formula & space group & system & functional & remark & result \\
\hline
CoPdSi2 & P21/m & - & DFT (PBE) & - & density of states within about 0.2 eV of the Fermi level 0.329 states/eV per atom \\
HfPt2SSe5 & - & sheet & r2SCAN meta-GGA & doubtful & ionization energy 5.80 eV \\
NaPb2Se6I & Fm-3m & - & r2SCAN meta-GGA & - & calculated band gap 0.00 eV \\
orthorhombic YSc$_4$N$_5$ & Immm & (001)-plane biaxial strain: +3% & DFT (PBE) & - & volume 12.7 Å³/atom \\
CoAg2 & Fm-3m & - & SevenNet-0 (machine-learned potential) & - & volume 18.4 Å³/atom \\
PdNi3 & P4/mmm & -1.2% uniaxial strain along [110] & AM05 & - & density of states within about 0.2 eV of the Fermi level 1.813 states/eV per atom; spin polarisation near the Fermi level -78.45 %; largest spin moment on one atom 0.707 μB \\
monoclinic TiSiN$_2$O & Cc & - & PBE+rVV10L & doubtful & hole mass (harmonic mean over directions) 2.204 m_e \\
BiSBr & - & sheet, +0.75% biaxial strain in its plane & PET-OMat-S (machine-learned potential) & without LO-TO splitting & top optical phonon 236 cm-1 \\